{"formula": "bond-breaking step CH3CH2I* → CH3CHI* + hydrogen adatom on rhodium (111) with a preadsorbed CH2CHCH2 density of 3.0 nm⁻²", "case": "simulation cell of 1.01 nm² in the surface plane", "xc": "harmonic transition-state theory on RPBE//rev-vdW-DF2", "remark": "the barrier may be too high, as the path starts above the reactants' lowest state; any barrier to entering the layer is left out", "log10 of the reaction probability per collision from the gas (300 °C, if the layer doesn't block it)": -18.6}
{"formula": "(CH3)2NNH2* → N(CH3)2* + NH2* elementary step on ruthenium (0001) with 2.5 acac ligands per square nanometre", "case": "1.59 nm² cell, acac: acetylacetonate", "xc": "harmonic transition-state theory on RPBE//rev-vdW-DF2", "remark": "any barrier to entering the layer is left out; may be too fast, as any rise to the separated fragments isn't counted", "log10 of the reaction probability per collision from the gas (300 °C, if the layer doesn't block it)": -10.1}
{"formula": "the reaction Ir(hfac)(CO)2* → Ir(CO)2* + hfac* on Ir(111) precovered with 6.2 CH3 per nm²", "case": "1.61 nm² cell, hfac: hexafluoroacetylacetonate", "xc": "harmonic transition-state theory on RPBE//rev-vdW-DF2", "remark": "the barrier may be too high, as the path starts above the reactants' lowest state; may be too fast, as any rise to the separated fragments isn't counted", "log10 of the reaction probability per collision from the gas (300 °C, if the layer doesn't block it)": -45.0}
{"formula": "reaction Mo(N(CH3)2)4* → Mo(CH3NCH2)(N(CH3)2)3* + H* on Si-terminated tetragonal MoSi2(112) precovered with 4.8 I per nm²", "case": "simulation cell of 1.65 nm² in the surface plane", "xc": "harmonic transition-state theory on r²SCAN+rVV10//rev-vdW-DF2", "remark": "the same calculation in rev-vdW-DF2 missed its lab check on clean surfaces' barriers; the layer rearranges into a higher form than its reference, and a lower one may exist; any barrier to entering the layer is left out; may be too fast, as any rise to the separated fragments isn't counted", "log10 of the reaction probability per collision from the gas (300 °C, if the layer doesn't block it)": -1.2}
{"formula": "the reaction MoOCl3* → MoOCl2* + Cl* on Mo(110) precovered with 14.3 Al per nm²", "case": "1.12 nm² cell", "xc": "harmonic transition-state theory on r²SCAN+rVV10//rev-vdW-DF2", "remark": "the same calculation in rev-vdW-DF2 missed its lab check on clean surfaces' barriers; may be too fast, as any rise to the separated fragments isn't counted", "log10 of the reaction probability per collision from the gas (300 °C)": 0.0}
{"formula": "reaction Ti(CH3)Cl3* → TiCl3* + CH3* on Al-terminated γ-TiAl(110) precovered with 8.8 Cl per nm²", "case": "simulation cell of 1.37 nm² in the surface plane", "xc": "harmonic transition-state theory on optB88-vdW//rev-vdW-DF2", "remark": "the same calculation in rev-vdW-DF2 missed its lab check on clean surfaces' barriers; the layer has a lower arrangement that the search missed; the surface itself rearranges; counts from the reactant's rearranged layer; the top may be too high, as its layer is in a higher form than the reactant's; the search may have missed a lower arrangement of the layer; may include a further rebuilding of the surface; the layer is metastable; no saddle, and the path may rise further; may be too fast, as any rise to the separated fragments isn't counted", "log10 of the reaction probability per collision from the gas (300 °C, if the layer doesn't block it)": -19.0}
{"formula": "reaction PtCl2(CO)2* → PtCl2(CO)* + CO* on Si-terminated PtSi(011) (axes b < a < c) precovered with 15.8 Si per nm²", "case": "simulation cell of 1.58 nm² in the surface plane", "xc": "harmonic transition-state theory on rev-vdW-DF2", "remark": "this method missed its lab check on clean surfaces' barriers; the search may have missed a lower arrangement of the layer; only an estimate, as no saddle converged; may be too fast, as any rise to the separated fragments isn't counted", "log10 of the reaction probability per collision from the gas (300 °C)": 0.0}
{"formula": "cleavage of SiH2I2* into SiHI2* + H* on a TaSi2(10-12) slab terminated by Si and pre-covered by 7.9 CH3O per nm²", "case": "simulation cell of 1.53 nm² in the surface plane", "xc": "harmonic transition-state theory on optB88-vdW//rev-vdW-DF2", "remark": "the same calculation in rev-vdW-DF2 missed its lab check on clean surfaces' barriers; the layer has a lower arrangement that the search missed; the surface itself rearranges; counts from the reactant's rearranged layer; the top may be too high, as its layer is in a higher form than the reactant's; the search may have missed a lower arrangement of the layer; may include a further rebuilding of the surface", "log10 of the reaction probability per collision from the gas (300 °C, if the layer doesn't block it)": -12.3}
{"formula": "reaction NiCp(NO)* → Ni(cyclo[CCHCHCHCH])(NO)* + H* on Ni/Si-terminated NiSi(111) precovered with 5.2 CH3 per nm²", "case": "simulation cell of 1.16 nm² in the surface plane", "xc": "harmonic transition-state theory on RPBE//rev-vdW-DF2", "remark": "the barrier may be too high, as the path starts above the reactants' lowest state; the layer rearranges into a higher form than its reference, and a lower one may exist; may be too fast, as any rise to the separated fragments isn't counted", "log10 of the reaction probability per collision from the gas (300 °C, if the layer doesn't block it)": -33.0}
{"formula": "reaction Co(iPr-dad)2* → Co(CH3CH(CH3)NCHCNCH(CH3)CH3)(iPr-dad)* + H* on Si-terminated CoSi2(111) precovered with 5.4 Cl per nm²", "case": "1.49 nm² cell, iPr-dad: 1,4-diisopropyl-1,4-diazabutadiene", "xc": "harmonic transition-state theory on optB88-vdW//rev-vdW-DF2", "remark": "the same calculation in rev-vdW-DF2 missed its lab check on clean surfaces' barriers; the barrier may be too high, as the path starts above the reactants' lowest state; any barrier to entering the layer is left out; may be too fast, as any rise to the separated fragments isn't counted", "log10 of the reaction probability per collision from the gas (300 °C, if the layer doesn't block it)": 0.0}
{"formula": "Al(CH3CH(CH2)CH3)2(EtCp)_ads → Al(CH3CH(CH2)CH3)(EtCp)_ads + CH3CH(CH2)CH3_ads on the Al-terminated NiAl (100) surface", "xc": "harmonic transition-state theory on rev-vdW-DF2", "remark": "this method missed its lab check on barriers; no saddle was found on the path", "log10 of the reaction probability per collision from the gas (300 °C)": 0.0}
{"formula": "the reaction Al(CH3)2F* → Al(CH3)F* + CH3* on Pt(111)", "xc": "harmonic transition-state theory on RPBE//rev-vdW-DF2", "remark": "further bonds break past the saddle", "log10 of the reaction probability per collision from the gas (300 °C)": 0.0}
{"formula": "the reaction Ru(chd)(CO)3* → Ru(chd)(CO)2* + CO* on Al-terminated RuAl(100) precovered with 1.9 CH3CH(CH2)CH3 per nm²", "case": "1.61 nm² cell, chd: 1,3-cyclohexadiene", "xc": "harmonic transition-state theory on RPBE//rev-vdW-DF2", "remark": "any barrier to entering the layer is left out; DFT didn't follow the whole path; may be too fast, as any rise to the separated fragments isn't counted", "log10 of the reaction probability per collision from the gas (300 °C, if the layer doesn't block it)": -18.0}
{"formula": "reaction IrCl(CO)3* → Ir(CO)3* + Cl* on Si-terminated IrSi(011) (axes b < a < c) precovered with 7.6 CH3 per nm²", "case": "simulation cell of 1.57 nm² in the surface plane", "xc": "harmonic transition-state theory on rev-vdW-DF2", "remark": "this method missed its lab check on clean surfaces' barriers; the saddle has no imaginary mode on a rigid slab; the surface itself rearranges; the layer rearranges into a higher form than its reference, and a lower one may exist; may be too fast, as any rise to the separated fragments isn't counted", "log10 of the reaction probability per collision from the gas (300 °C, if the layer doesn't block it)": -12.2}
{"formula": "reaction Sc(Me-amd)Cp2* → Sc(CH3NC(CH3)NCH2)Cp2* + H* on Al/Sc-terminated Al3Sc(111) precovered with 2.0 (Cp) per nm²", "case": "2.03 nm² cell, Me-amd: N,N'-dimethylacetamidinate", "xc": "harmonic transition-state theory on optB88-vdW//rev-vdW-DF2", "remark": "the same calculation in rev-vdW-DF2 missed its lab check on clean surfaces' barriers; any barrier to entering the layer is left out; may be too fast, as any rise to the separated fragments isn't counted", "log10 of the reaction probability per collision from the gas (300 °C, if the layer doesn't block it)": -4.5}
{"formula": "the reaction SiHCl3* → SiCl3* + H* on Si-terminated NbSi2(10-12) precovered with 9.1 Cl per nm²", "case": "1.53 nm² cell", "xc": "harmonic transition-state theory on optB88-vdW//rev-vdW-DF2", "remark": "the same calculation in rev-vdW-DF2 missed its lab check on clean surfaces' barriers; the layer has a lower arrangement that the search missed; the surface itself rearranges; counts from the reactant's rearranged layer; the top may be too high, as its layer is in a higher form than the reactant's; the search may have missed a lower arrangement of the layer; may include a further rebuilding of the surface; may be too fast, as any rise to the separated fragments isn't counted", "log10 of the reaction probability per collision from the gas (300 °C, if the layer doesn't block it)": -15.9}